With r2SCAN molecular dynamics, we obtain for one impact of a neutral 25 eV Ne atom on pristine Cu(111) (incident along the normal, aimed at a point 0.1 Å from the highest Cu atom, on a line that passes 0.10 Å from Cu at the top and 1.36 Å from Cu 2.1 Å below the top, slab at 0 K) (remark: the pseudopotentials make the closest collision's repulsion too low; one trajectory, not a mean) a maximum neon penetration past the outermost surface atom (negative if short of it) of -1.03 angstrom, a distance of closest approach between the projectile and any Cu atom of 1.13 angstrom and a largest recoil energy imparted to any one copper atom of the target of 15.44 eV.